{"formula": "diantimony trioxide", "sg": "#167", "xc": "DFT (r2SCAN)", "50th-percentile optical transition energy [eV]": 6.195}
{"formula": "PbTe", "sg": "P63/mmc", "case": "-1% uniaxial strain along [0001]", "xc": "TASK", "50th-percentile optical transition energy [eV]": 3.384}
{"formula": "GeHfO₃", "sg": "#99", "xc": "DFT (r2SCAN)", "remark": "doubtful: two programs disagree under PBEsol", "50th-percentile optical transition energy [eV]": 6.784}
{"formula": "CsAlSe2", "sg": "Immm", "case": "at 8 GPa", "xc": "DFT (PBEsol)", "50th-percentile optical transition energy [eV]": 6.096}
{"formula": "4H-stannic sulfide", "xc": "DFT (LDA)", "50th-percentile optical transition energy [eV]": 5.083}
{"formula": "Pb₂ZnF₆", "sg": "#139", "xc": "HSE06+BSE", "50th-percentile optical transition energy [eV]": 8.128}
{"formula": "Cd₂Pb₂Se₃Te", "sg": "#156", "xc": "WC", "50th-percentile optical transition energy [eV]": 3.734}
{"formula": "NaZrPO₅", "sg": "#15", "case": "biaxial ε∥ = +1.2%, (001) plane", "xc": "HSE06+BSE", "50th-percentile optical transition energy [eV]": 8.939}
{"formula": "calcium hafnium sulfide", "sg": "#148", "xc": "DFT (PBEsol)", "50th-percentile optical transition energy [eV]": 4.920}
{"formula": "IrAsTe", "sg": "#29", "case": "uniaxially strained by -2.25% along [010], zero transverse strain", "xc": "r2SCANh", "50th-percentile optical transition energy [eV]": 4.503}
{"formula": "Cu₂AlBS₄", "sg": "#5", "xc": "DFT (r2SCAN)", "50th-percentile optical transition energy [eV]": 6.480}
{"formula": "monoclinic Ba₂BiTaO₆", "case": "-0.75% uniaxial strain parallel to [001]", "xc": "G0W0+BSE", "50th-percentile optical transition energy [eV]": 6.577}